MoPt4Ni3 in C2/m, neutral Pt-on-Ni antisite (next to 4 Ni and 8 Pt), 32-atom cell, from the pure elements by PET-OMat-S (machine-learned potential) => energy of formation 0.14 eV